Computed values

Q: What does r²SCAN give for MgLaYO4 (I4mm)?
A: The electron effective mass m* is 0.54 m_0.

Q: What does GGA-PBEsol give for K2Si2O5 (I41/a) (+2% biaxial strain in (110), no Poisson relaxation)?
A: The electron effective mass m* is 0.51 m_0.